According to HSE06, a C-on-O substitution in monoclinic hafnium dioxide in No. 14 (threefold-coordinated O site, charge state +4, C relaxed off-site into an interstitial–vacancy-like configuration) has a shortest C–Hf distance among the neighbors of C and of its initial site of 2.51 Å, a stretching constant k(C–Hf) for the nearest Hf among atoms neighboring C or its starting site of 3.0 eV/Å², a C–Hf distance for the 2nd nearest Hf atom among the neighbors of C and of its initial site of 2.51 Å, a C–Hf stretching force constant for the 2nd nearest Hf atom among the neighbors of C and of its initial site of 3.3 eV/Å², an interatomic distance from C to its 3rd nearest Hf among the neighbours of C and of its original site of 2.67 Å and a stretching constant k(C–Hf) for the 3rd nearest Hf among atoms neighboring C or its starting site of 3.3 eV/Å².